{"formula": "NiCr2O4", "sg": "No. 46", "xc": "r2SCAN+U", "average QTAIM charge of Ni [e]": 1.33, "average QTAIM charge of Cr [e]": 1.85, "average QTAIM charge of O [e]": -1.26}